Experimentally, MoN (phase not stated) has a formation enthalpy of -70 kJ/mol, or -0.363 eV/atom.
Q: What does PET-OMAD-S (machine-learned potential) give for zinc-blende MoN?
A: The E_f is -0.2 eV atom⁻¹.